{"formula": "CdMg2S2Se", "sg": "R3m", "xc": "PET-OMAD-S (machine-learned potential)", "single-crystal elastic constant C44 [GPa]": 14.43, "Poisson's ratio (Voigt–Reuss–Hill average)": 0.364, "longitudinal sound velocity vl (polycrystalline) [km s⁻¹]": 4.646, "transverse elastic wave velocity in the polycrystal [km s⁻¹]": 2.149, "Debye temperature (elastic) [K]": 248.5}
{"formula": "TaNb6", "sg": "I4/mmm", "xc": "PET-MAD-S 1.6 (machine-learned potential)", "single-crystal elastic constant C44 [GPa]": 6.25, "Poisson's ratio (Voigt–Reuss–Hill average)": 0.447, "longitudinal sound velocity vl (polycrystalline) [km s⁻¹]": 3.617, "transverse elastic wave velocity in the polycrystal [km s⁻¹]": 1.119, "Debye temperature (elastic) [K]": 144.2}
{"formula": "RhSi2", "sg": "Fm-3m", "case": "on the lattice of RhGe2", "xc": "GGA-PBEsol", "single-crystal elastic constant C44 [GPa]": 32.70, "Poisson's ratio (Voigt–Reuss–Hill average)": 0.385, "longitudinal sound velocity vl (polycrystalline) [km s⁻¹]": 4.894, "transverse elastic wave velocity in the polycrystal [km s⁻¹]": 2.113, "Debye temperature (elastic) [K]": 277.5}
{"formula": "NaCrTe2", "sg": "P-3m1", "xc": "LDA", "single-crystal elastic constant C44 [GPa]": 23.52, "highest spin magnetic moment among all atomic sites [μB]": 2.759, "Poisson's ratio (Voigt–Reuss–Hill average)": 0.263, "longitudinal sound velocity vl (polycrystalline) [km s⁻¹]": 3.714, "transverse elastic wave velocity in the polycrystal [km s⁻¹]": 2.106, "Debye temperature (elastic) [K]": 240.9}
{"formula": "Nb2AuAl3", "sg": "R-3m", "case": "cell parameters taken from Nb2NiAl3", "xc": "MACE-MPA-0 (machine-learned potential)", "single-crystal elastic constant C44 [GPa]": 111.7, "Poisson's ratio (Voigt–Reuss–Hill average)": 0.298, "longitudinal sound velocity vl (polycrystalline) [km s⁻¹]": 6.895, "transverse elastic wave velocity in the polycrystal [km s⁻¹]": 3.701, "Debye temperature (elastic) [K]": 498.1}
{"formula": "TaW2Mo13", "sg": "P4/mmm", "xc": "GGA-PBEsol", "single-crystal elastic constant C44 [GPa]": 113.4, "Poisson's ratio (Voigt–Reuss–Hill average)": 0.302, "longitudinal sound velocity vl (polycrystalline) [km s⁻¹]": 6.152, "transverse elastic wave velocity in the polycrystal [km s⁻¹]": 3.276, "Debye temperature (elastic) [K]": 437.3}
{"formula": "PdGa", "sg": "Pm-3m", "xc": "r²SCAN", "single-crystal elastic constant C44 [GPa]": 44.53, "Poisson's ratio (Voigt–Reuss–Hill average)": 0.411, "longitudinal sound velocity vl (polycrystalline) [km s⁻¹]": 4.380, "transverse elastic wave velocity in the polycrystal [km s⁻¹]": 1.704, "Debye temperature (elastic) [K]": 235.4}
{"formula": "Ga3AlBAs5", "sg": "R3m", "xc": "PET-OMAD-S (machine-learned potential)", "single-crystal elastic constant C44 [GPa]": 36.43, "Poisson's ratio (Voigt–Reuss–Hill average)": 0.266, "Vickers hardness (empirical model) [GPa]": 6.178, "longitudinal sound velocity vl (polycrystalline) [km s⁻¹]": 5.093, "transverse elastic wave velocity in the polycrystal [km s⁻¹]": 2.877, "Debye temperature (elastic) [K]": 346.0}
{"formula": "NiAgPt5", "sg": "R3m", "xc": "EAM (force field)", "single-crystal elastic constant C44 [GPa]": 51.58, "Poisson's ratio (Voigt–Reuss–Hill average)": 0.374, "longitudinal sound velocity vl (polycrystalline) [km s⁻¹]": 4.009, "transverse elastic wave velocity in the polycrystal [km s⁻¹]": 1.796, "Debye temperature (elastic) [K]": 246.0}
{"formula": "CoPtNi2", "sg": "P4/mmm", "xc": "EAM (force field)", "single-crystal elastic constant C44 [GPa]": 96.62, "Poisson's ratio (Voigt–Reuss–Hill average)": 0.359, "longitudinal sound velocity vl (polycrystalline) [km s⁻¹]": 4.656, "transverse elastic wave velocity in the polycrystal [km s⁻¹]": 2.184, "Debye temperature (elastic) [K]": 323.6}
{"formula": "ordered Co3Al0.5Ga0.5Si2", "sg": "P6/mmm", "xc": "PET-OMat-S (machine-learned potential)", "single-crystal elastic constant C44 [GPa]": 95.40, "Poisson's ratio (Voigt–Reuss–Hill average)": 0.234, "longitudinal sound velocity vl (polycrystalline) [km s⁻¹]": 7.130, "transverse elastic wave velocity in the polycrystal [km s⁻¹]": 4.199, "Debye temperature (elastic) [K]": 590.1}
{"formula": "BaCuSeO6", "sg": "P312", "xc": "MACE-MPA-0 (machine-learned potential)", "single-crystal elastic constant C44 [GPa]": 21.63, "Poisson's ratio (Voigt–Reuss–Hill average)": 0.348, "longitudinal sound velocity vl (polycrystalline) [km s⁻¹]": 4.815, "transverse elastic wave velocity in the polycrystal [km s⁻¹]": 2.324, "Debye temperature (elastic) [K]": 319.9}
{"formula": "Cu2HgSiS4", "sg": "I-42m", "xc": "PET-MAD-S 1.6+D3(BJ) (machine-learned potential)", "single-crystal elastic constant C44 [GPa]": 36.65, "Poisson's ratio (Voigt–Reuss–Hill average)": 0.342, "longitudinal sound velocity vl (polycrystalline) [km s⁻¹]": 4.662, "transverse elastic wave velocity in the polycrystal [km s⁻¹]": 2.284, "Debye temperature (elastic) [K]": 287.0}
{"formula": "CdSnSe", "sg": "R3m", "xc": "SevenNet-0 (machine-learned potential)", "remark": "doubtful: it relaxed to a cell whose proportions differ from the given one's by over 8%", "single-crystal elastic constant C44 [GPa]": 1.23, "Poisson's ratio (Voigt–Reuss–Hill average)": 0.390}
{"formula": "MnFePd2", "sg": "I4/mmm", "case": "on the lattice of TiFePd2", "xc": "SevenNet-l3i5 (machine-learned potential)", "single-crystal elastic constant C44 [GPa]": 52.36, "Poisson's ratio (Voigt–Reuss–Hill average)": 0.352, "longitudinal sound velocity vl (polycrystalline) [km s⁻¹]": 4.244, "transverse elastic wave velocity in the polycrystal [km s⁻¹]": 2.030, "Debye temperature (elastic) [K]": 279.7}
{"formula": "ordered TiGe0.5Si0.5O4", "sg": "I-4", "xc": "SevenNet-0 (machine-learned potential)", "single-crystal elastic constant C44 [GPa]": 27.23, "Poisson's ratio (Voigt–Reuss–Hill average)": 0.386, "longitudinal sound velocity vl (polycrystalline) [km s⁻¹]": 7.451, "transverse elastic wave velocity in the polycrystal [km s⁻¹]": 3.210, "Debye temperature (elastic) [K]": 510.7}
{"formula": "CdHgSe2", "sg": "P-4m2", "xc": "PBEsol+D3(BJ)", "single-crystal elastic constant C44 [GPa]": 16.47, "Poisson's ratio (Voigt–Reuss–Hill average)": 0.415, "longitudinal sound velocity vl (polycrystalline) [km s⁻¹]": 3.353, "transverse elastic wave velocity in the polycrystal [km s⁻¹]": 1.281, "Debye temperature (elastic) [K]": 143.5}
{"formula": "Co4PtNi4", "sg": "I4/mmm", "xc": "SevenNet-l3i5 (machine-learned potential)", "single-crystal elastic constant C44 [GPa]": 149.3, "Poisson's ratio (Voigt–Reuss–Hill average)": 0.307, "longitudinal sound velocity vl (polycrystalline) [km s⁻¹]": 5.856, "transverse elastic wave velocity in the polycrystal [km s⁻¹]": 3.092, "Debye temperature (elastic) [K]": 456.7}
{"formula": "BaPbO2", "sg": "P4/mmm", "xc": "MACE-MPA-0 (machine-learned potential)", "single-crystal elastic constant C44 [GPa]": 33.53, "Poisson's ratio (Voigt–Reuss–Hill average)": 0.305, "longitudinal sound velocity vl (polycrystalline) [km s⁻¹]": 3.982, "transverse elastic wave velocity in the polycrystal [km s⁻¹]": 2.108, "Debye temperature (elastic) [K]": 258.2}
{"formula": "Al3MoRu2", "sg": "P4/mmm", "xc": "SevenNet-0 (machine-learned potential)", "single-crystal elastic constant C44 [GPa]": 68.00, "Poisson's ratio (Voigt–Reuss–Hill average)": 0.383, "longitudinal sound velocity vl (polycrystalline) [km s⁻¹]": 5.599, "transverse elastic wave velocity in the polycrystal [km s⁻¹]": 2.435, "Debye temperature (elastic) [K]": 338.1}
{"formula": "LiYbMn2P2", "sg": "P-3m1", "xc": "PET-OMat-S (machine-learned potential)", "remark": "not the ground state", "single-crystal elastic constant C44 [GPa]": 79.71, "Poisson's ratio (Voigt–Reuss–Hill average)": 0.222, "longitudinal sound velocity vl (polycrystalline) [km s⁻¹]": 5.137, "transverse elastic wave velocity in the polycrystal [km s⁻¹]": 3.071, "Debye temperature (elastic) [K]": 421.9}
{"formula": "NaLaIn2Cl6", "sg": "R3", "xc": "MACE-MPA-0 (machine-learned potential)", "single-crystal elastic constant C44 [GPa]": 5.20, "Poisson's ratio (Voigt–Reuss–Hill average)": 0.382, "longitudinal sound velocity vl (polycrystalline) [km s⁻¹]": 2.524, "transverse elastic wave velocity in the polycrystal [km s⁻¹]": 1.104, "Debye temperature (elastic) [K]": 115.6}
{"formula": "Zr6CSb", "sg": "R-3", "xc": "SevenNet-0 (machine-learned potential)", "single-crystal elastic constant C44 [GPa]": 8.83, "Poisson's ratio (Voigt–Reuss–Hill average)": 0.438, "longitudinal sound velocity vl (polycrystalline) [km s⁻¹]": 3.657, "transverse elastic wave velocity in the polycrystal [km s⁻¹]": 1.218, "Debye temperature (elastic) [K]": 149.2}
{"formula": "ordered Mg0.5Cd0.5Se0.5Te0.5", "sg": "R3m", "xc": "PET-MAD-S 1.6 (machine-learned potential)", "single-crystal elastic constant C44 [GPa]": 13.85, "Poisson's ratio (Voigt–Reuss–Hill average)": 0.339, "longitudinal sound velocity vl (polycrystalline) [km s⁻¹]": 3.674, "transverse elastic wave velocity in the polycrystal [km s⁻¹]": 1.812, "Debye temperature (elastic) [K]": 193.3}